Computed values

r2SCAN+rVV10 predicts that bis(tert-butylimido)bis(dimethylamido)molybdenum adsorbed on a full inhibitor layer of trimethoxy(propyl)silane (bound by Si(nPr)(OMe)3 + H* → SiC5H13O2* + CH4O; 2.8 per nm²) on amorphous SiO2 film surface with an areal OH density of 4.1/nm² (1.45 nm² surface unit cell) (remark: one patch of a glass that a learned potential made; the slab has a lower form) has a shortest distance from the molecule's H to an inhibitor's Si of 3.05 Å, a height of the precursor's Mo above the undisturbed layer's top heavy atom of 2.8 Å and a net Bader charge of the adsorbed molecule of 0.02 e.

rev-vdW-DF2 gives CHOH* dissociation into CH* and OH* on the Al/Sc-terminated Al3Sc(111) surface (remark: not checked against measurements) a reaction energy (each species adsorbed separately) of -1.37 eV.

PBEsol + non-self-consistent spin-orbit coupling on rescaled r2SCAN geometries gives Ir (space group No. 225) (remark: not checked against measurements) a bulk ballistic conductance per area at 300 K (along [10-1]) of 1.94 ×10¹⁵ S/m².

RPBE on r2SCAN geometries gives one impact of a neutral 15 eV He atom on bare W(100) (incident along the normal, on a line that passes 1.18 Å from W at the top and 1.79 Å from W at the top, slab at 0 K, at the moment of the greatest force on the projectile) (remark: not checked against measurements; one trajectory, not a mean) a potential energy (relative to the slab at rest and the projectile far away) of 6.75 eV.

ωB97X-D3(BJ) predicts that gaseous Zr(GeH3)Cl3⁻ (doublet, anion of: trichloro(germyl)zirconium) has a zero-point energy of 0.687 eV, a lowest harmonic wavenumber of 41 cm-1 and a highest harmonic wavenumber of 2039 cm-1.

a collision-limit estimate on r2SCAN-D4//PBE0-D3(BJ) gives the gas-phase reaction GaMeF2 → GaMeF + F (remark: not checked against measurements) a log10 of an upper bound on the high-pressure rate constant in s⁻¹ (200 °C) of -40.9, a log10 of an upper bound on the high-pressure rate constant in s⁻¹ (300 °C) of -30.8 and a log10 of an upper bound on the high-pressure rate constant in s⁻¹ (400 °C) of -23.6.

optB88-vdW//r2SCAN+rVV10 gives tricarbonyl(trimethylenemethane)ruthenium adsorbed on a full inhibitor layer of butanethiol (bound by BuSH + OH* → C4H9S* + H2O; 3.3 per nm²) on amorphous HfO2 film surface with an areal OH density of 6.7/nm² (1.19 nm² surface unit cell) (remark: not checked against measurements; one patch of a glass that a learned potential made) a molecular adsorption energy (negative if bound) of -0.84 eV.

LDA gives Si-doped, O-deficient polar orthorhombic Pca2_1 HfO2 with Si on 6.25% of cation sites and uncompensated vacancies on 1.56% of O sites (stress-free boundary conditions, one quasirandom Hf30Si2O63 simulation cell, whole-cell polarization switching that swaps polar and spacer layers) (remark: not checked against measurements) an energy of the reversed state relative to the start, with the dopants left in place of 27.7 meV per formula unit and a spontaneous polarization (half the charge switched along c) of 46.1 μC/cm².

DLPNO-CCSD(T)/CBS//B3LYP-D4 plus ωB97M-V/SMD solvation gives the solution-phase reaction H2O + SiH(OH)2(NHSiH3) → SiH3(NH2) + SiH(OH)3 (solvent: water) (1 molar in pure water, molecules treated as undissociated, explicit solvent omitted) (remark: checked against only a few measurements) a Gibbs energy of reaction at 25 °C of -36.0 kJ/mol.

harmonic transition-state theory on r2SCAN+rVV10//rev-vdW-DF2 gives the TiI4* + AlH2* ⟶ AlH2I* + TiI3* step at the Al-terminated γ-TiAl (110) slab (remark: the same calculation in rev-vdW-DF2 missed its lab check on barriers; a bond is so stretched that an adsorbate may be little more than its pieces; the energy of spin polarization is rev-vdW-DF2's; the path may rise further; only an estimate, as no saddle converged; the slab's lower magnetic state isn't used) a log10 of the backward rate constant in s⁻¹ (300 °C, per site at unit coverages) of -4.4.

PBE0-D3(BJ)//ωB97X-D3(BJ) gives the gas-phase electron-impact dissociative ionization e + RhI(CO)2 → Rh(CO)2⁺ + I + 2e (remark: not checked against measurements; a ground state's spin is unsure) a thermochemical threshold energy at 0 K of 10.52 eV.

r2SCAN-D4//ωB97X-D3(BJ) gives the gas-phase dissociative ionization e⁻ + nOctSH → CH3CH2CH2CH2CH2CH2CH2CHSH + H⁺ + 2 e⁻ (parent molecule: 1-octanethiol) (remark: not checked against measurements) a thermochemical threshold energy at 0 K of 17.32 eV.

ωB97M-V//ωB97X-D3(BJ) predicts that the gas-phase dissociation HfCp2H2⁻ → HfCp2H + H⁻ (remark: not checked against measurements) has a dissociation energy at 0 K of 2.60 eV.

r²SCAN predicts that W on Rh's site in Rh (space group Fm-3m) (remark: the same calculation in PBEsol missed its lab check) has a relaxation volume of 1.9 Å³, a slope of the formation energy with tensile biaxial strain in the (111) plane of -49 meV/% and a slope of the formation energy with tensile strain under uniaxial stress along [100] of -13 meV/%.

transition-state theory on optB88-vdW//r2SCAN+rVV10 (no better than guessing on published processes) gives the initial uptake of MoCl5 after the inhibitor hexanethiol (100 Pa; a layer with a one-molecule gap in each cell wherever it stays) on clean TiN(100) vs. a-SiO2 with 4.1 OH/nm² (gas-phase precursor at a pressure of 10 Pa) (remark: r2SCAN+rVV10 missed its lab check on sticking probabilities; first steps on ideal surfaces, not a film's selectivity; one patch of a glass that a learned potential made; the slab has a lower form; this approach missed its lab check on selectivity; uptake on SiO2 may be too low; uptake on TiN(100) is rough) a log10 of the uptake rate on TiN(100) over that on SiO2 (250 °C) of -0.6, a log10 of the uptake rate on TiN(100) over that on SiO2 (400 °C) of -1.4 and a log10 of the uptake rate on TiN(100) over that on SiO2 (550 °C) of -1.6.

B2GP-PLYP-D3(BJ)//ωB97X-D3(BJ) gives the gas-phase dissociative electron attachment e⁻ + AuCl(CNMe) → AuCl + CNMe⁻ (as loosely held pieces) (CNMe: methyl isocyanide) (remark: not checked against measurements) a thermochemical threshold energy at 0 K of 3.15 eV.